Computed values

PBEsol on rescaled r²SCAN geometries predicts that P trapped at a vacancy of Si in cubic trinickel silicide (Ni$_{3}$Si) (Pm$\bar{3}$m) (P adjacent to 12 Ni) (remark: not checked against measurements; the small cell strains the interstitial, raising its energy) has an interstitial P–vacancy binding energy without zero-point correction (positive = attractive) of 6.29 eV and an E$_{b}$(P–vacancy) for interstitial P (positive = bound, incl. r²SCAN ZPE) of 6.33 eV.
r²SCAN+rVV10 on rescaled r²SCAN geometries gives P trapped at a vacancy of Rh in orthorhombic rhodium silicide (RhSi) (Pnma) (P coordination: 5 Rh + 3 Si, one Si atom shifted from Si site to Rh site) (remark: not checked against measurements; the lowest interstitial has a host atom off its site, which may take a high barrier to reach; in the undisturbed crystal it would dissolve less, bind to vacancies more strongly and perhaps move faster) an interstitial P–vacancy binding energy without zero-point correction (positive = attractive) of 2.45 eV and an E$_{b}$(P–vacancy) for interstitial P (positive = bound, incl. r²SCAN ZPE) of 2.45 eV.
r2SCAN gives P trapped at a vacancy of Ti in TiC (Fm-3m) (P next to 4 C, host C displaced off the lattice sites) (remark: not checked against measurements; the lowest interstitial has a host atom off its site, which may take a high barrier to reach; in the undisturbed crystal it would dissolve less, bind to vacancies more strongly and perhaps move faster; the lone vacancy reconstructs, with host C displaced off the lattice sites) an interstitial P–vacancy binding energy without zero-point correction (positive = attractive) of 5.57 eV and an interstitial P–vacancy binding energy including zero-point energy (positive = attractive) of 5.56 eV.
r2SCAN gives P trapped at a vacancy of Pt in PtAl2 (Fm-3m) (P next to 8 Al) (remark: not checked against measurements; the lowest interstitial has a host atom off its site, which may take a high barrier to reach; in the undisturbed crystal it would dissolve less, bind to vacancies much more strongly and perhaps move faster) an interstitial P–vacancy binding energy without zero-point correction (positive = attractive) of 2.71 eV and an interstitial P–vacancy binding energy including zero-point energy (positive = attractive) of 2.71 eV.